Task: estimate the HSE06 defect energies in mass action result for 4H-SiC, doped with 10^20 cm⁻³ Al, grown at 2000 °C with anion share 0.5 and 10^−1 bar of hydrogen, annealed at 1200 °C (remark: hydrogen from H2 or its compound with the anion, whichever gives it the lower chemical potential; in holes, at the solubility limit).
Answer: log10 of the doping limit per cm³ 18.90

Q: What does r²SCAN give for TbTh$_{2}$Al$_{5}$Ge$_{2}$ (space group Cmmm, #65) (spin-paired calculation)?
A: The volume is 21.5 Å³/atom.

Task: estimate the PBE result for orthorhombic BaTh2Ir3 (space group Cmcm).
Answer: density 12.82 g/cm³, energy above competing phases 53 meV/atom, cohesive energy 6.76 eV/atom and states at Fermi level 0.49 per eV per atom

Q: What does HSE06 give for RbPaO$_{3}$ (space group R$\bar{3}$, #148)?
A: The theoretical band gap is 5.46 eV.

Task: estimate the r²SCAN result for LaPtGeSi$_{2}$ (space group I4mm, #107).
Answer: net magnetic moment 0.00 μB/atom

Q: What does r2SCAN+rVV10 give for BaNiRuAs2 (space group P4/nmm)?
A: The volume is 20.5 Å³/atom.

Task: estimate the HSE06 defect energies with mass action result for WS$_{2}$ with Ta impurities at 10^20.7 cm⁻³, grown at 1100 °C under conditions corresponding to 0.6 on a scale from anion-poor (0) to anion-rich (1).
Answer: log10 of the holes per cm³ 20.70 and supersaturation -0.0370 eV

Q: What does r²SCAN give for LaBS$_{3}$ (space group Pna2$_{1}$, #33)?
A: The density is 3.84 g/cm³, the energy above competing phases is -52 meV/atom and the cohesive energy is 5.35 eV/atom.

Task: estimate the VASP (PBEsol with hybrid band edges) result for GaAs–GaP alloy (40% GaP) doped with Zn to 10^19.6 cm⁻³ and grown at 600 °C at anion share 0.7.
Answer: log10 of the holes per cm³ 19.42, acceptor level 0.0314 eV, log10 of the compensating charge per cm³ 18.73 and supersaturation 0.118 eV

Task: estimate the r²SCAN result for AcRhZn (space group Pnma).
Answer: volume 22.2 Å³/atom

Task: estimate the r2SCAN+rVV10 result for smithsonite (ZnCO$_{3}$) (space group R$\bar{3}$c, #167).
Answer: hole self-trapping energy 0.33 eV and depth of the self-trapped hole's level 1.08 eV

Q: What does r2SCAN+rVV10 give for the (001) face of Ce$_{2}$N$_{2}$Te (space group C2/m, #12)?
A: The ionization energy is 4.71 eV.

Task: estimate the r²SCAN result for AlOF (space group Fddd).
Answer: bulk modulus 218 GPa

Q: What does r²SCAN give for NaBiNi$_{2}$O$_{6}$ (space group P312, #149)?
A: The density is 5.56 g/cm³, the energy above competing phases is 104 meV/atom and the cohesive energy is 4.08 eV/atom.

Q: What does HSE06 give for ZrNF (space group P2$_{1}$/c, #14)?
A: The theoretical band gap is 3.30 eV.

Task: estimate the r²SCAN result for the (0001) face of Ti$_{3}$As$_{4}$Se$_{2}$S$_{4}$ (space group P$\bar{3}$m1, #164) (same facet, different termination).
Answer: surface energy 0.05 J/m2

Task: estimate the r²SCAN result for CoRh$_{3}$O$_{6}$ (space group P2$_{1}$, #4).
Answer: shear modulus 132 GPa and Young's modulus 339 GPa

Task: estimate the r²SCAN result for the (111) face of fcc Pa.
Answer: surface energy 1.67 J/m2

Q: What does HSE06 give for rock-salt MgS (space group Fm-3m)?
A: The theoretical least direct gap is 4.82 eV.

Q: What does HSE06 give for CuGaCl$_{4}$ (space group P$\bar{4}$2c, #112)?
A: The theoretical band gap is 3.77 eV.

Q: What does HSE06 give for NaScS2 (space group R-3m)?
A: The theoretical least direct gap is 3.68 eV.

Q: What does PBE give for the (010) face of BaPd (space group Cmcm, #63)?
A: The surface energy is 0.28 J/m2.

Q: What does r²SCAN give for B2 PdIn?
A: The volume is 17.4 Å³/atom.

Task: estimate the band alignment (HSE06, as a correction to r2SCAN+rVV10) result for the tetragonal RbInCl2F2 (001) surface (space group P4/mmm).
Answer: limiting barrier from InP by HSE06 0.91 eV, barrier for electrons from InP by HSE06 at the most stable face 0.91 eV and barrier for holes from InP by HSE06 at the most stable face 2.56 eV